{"compound": "La₂Ni₂Sn", "space_group": "No. 127", "method": "r2SCAN", "energy of formation [eV/atom]": -0.5}
{"compound": "MgNi(101̄0) surface", "space_group": "No. 194", "system": "12.9 Å slab", "method": "LDA", "work function [eV]": 4.1}